Simulation summary

manganese titanium fluoride (Mn2TiF8) (space group C2/m) by r2SCAN+U => mean spins with what they induce (Mn) 5 μB
C12H12GdNaO12 (space group C2221) by r2SCAN+rVV10 => mean spins with what they induce (Gd) 7 μB
Hf-Cr-Al compound HfCr4Al (space group F-43m) by r²SCAN => mean spins with what they induce (Cr) 2.53 μB
lanthanum magnesium chromium oxide (La2MgCrO6) (space group C2/m) by r2SCAN+U => mean spins with what they induce (Cr) 2 μB
lithium silver barium fluoride (LiAgBaF6) (space group P312) by r²SCAN => mean spins with what they induce (Ag) 2 μB
MnCrWO6 (space group P-1) by r2SCAN+U => mean spins with what they induce (Cr) 3 μB
potassium magnesium manganese bromide (KMgMnBr6) (space group P-31c) by r²SCAN => mean spins with what they induce (Mn) 3.99 μB
V2Rh3In (space group P4/mmm) by r²SCAN => mean spins with what they induce (V) 1.15 μB
potassium lithium iron chloride (KLiFeCl4) (space group P21) by r2SCAN+U+rVV10 => mean spins with what they induce (Fe) 4 μB
K3Co2PaO6 (space group C2/m) by r2SCAN+U => mean spins with what they induce (Co) 3 μB
lanthanum beryllium chromium sulfide (La3BeCrS7) (space group P63) by r²SCAN => mean spins with what they induce (Cr) 2.87 μB
potassium gadolinium silver sulfide (KGd2AgS4) (space group Cmcm) by r²SCAN => mean spins with what they induce (Gd) 7 μB
spinel cobalt(II) chromite by r²SCAN => mean spins with what they induce (Co) 2.86 μB, mean spins with what they induce (Cr) 2.93 μB
SrMoAsO6 (space group P312) by r2SCAN+U => mean spins with what they induce (Mo) 1 μB
europium iridium silicide (EuIr2Si2) (space group I4/mmm) by r2SCAN+U => mean spins with what they induce (Eu) 7.09 μB
Ti-Cr-Co compound TiCrCo (space group Imma) by r²SCAN => mean spins with what they induce (Cr) 1.04 μB, mean spins with what they induce (Co) 0.49 μB
IrF4 (iridium(IV) fluoride) (space group Fdd2) by r²SCAN => mean spins with what they induce (Ir) 1 μB
SrLaMnO4 (space group Cmcm) by r²SCAN => mean spins with what they induce (Mn) 3.98 μB
Ta-V-Fe compound TaV2Fe3 (space group P4/mmm) by r²SCAN => mean spins with what they induce (V) 1.41 μB
Hf-Mn compound Hf2Mn (space group C2/m) by r²SCAN (remark: With all its spins parallel, the crystal lies 21 meV per spin above this order in r2SCAN, which is far less than in the model. So its spins don't follow the model, and none of these values can be relied on) => mean spins with what they induce (Mn) 3.05 μB
EuAsO2Br (space group P21/m) by r2SCAN+U => mean spins with what they induce (Eu) 6.99 μB
strontium iron rhodium oxide (Sr2FeRhO6) (space group Fm-3m) by r²SCAN => mean spins with what they induce (Fe) 6.9 μB
Cu6SnO8 (space group Fm-3m) by r²SCAN => mean spins with what they induce (Cu) 0.77 μB
Al2NiGeO6 (space group R3) by r2SCAN+U => mean spins with what they induce (Ni) 2 μB